First-principles data

Crystal	Symmetry	System	Functional	Electron affinity [eV]
CaBe₂As₂	P-3m1	(10-12) surface, top layer As, then Be, from the bulk band edges	HSE06	3.3
SnSO₄	Pnma	(100) surface, top layer O (out of SO), then S (out of SO) and 2 O, from the bulk band edges	HSE06	3.5
AsS₂	P2₁	(10-1) surface, top layer S, then S and As₂S₂, from the bulk band edges	HSE06	4.0
Sr₂ZnSi₂O₇	P-42₁m	(101) surface, top layer O (out of SiO₃), then Sr, SiO₂ (out of SiO₃) and ZnO, from the bulk band edges	r2SCAN	1.3
Be3N2	P63/mmc	(10-10) surface, ending in Be2N over Be2N2, from the bulk band edges	r2SCAN	1.2
Na₂TiCl₄	Pbam	(010) surface, top layer Cl, then Ti, from the bulk band edges	HSE06	1.9
Sr(VO)₂(PO₄)₂	Fdd2	(010) surface, top layer V, then 2 O, from the bulk band edges	r2SCAN+U	6.0
Sb₂TeSe₂	R-3m	(01-15) surface, top layer Se, then Sb₂Te, from the bulk band edges	r2SCAN+rVV10	4.2
VFe4AlSi2	R-3m	(10-11) surface, ending in half a plane of Al over Fe, from the bulk band edges	HSE06	2.9
brannerite-type ZnV₂O₆	-	(201) surface, top layer O, then O, from the bulk band edges	HSE06	5.7
In₃AlP₄	P-43m	(100) surface, top layer a half-occupied layer of In, then 2 P, from the bulk band edges	HSE06	3.2
Sr₂MgRhO₆	I4/m	(110) surface, top layer Sr₂O₂, then O, from the bulk band edges	HSE06	4.2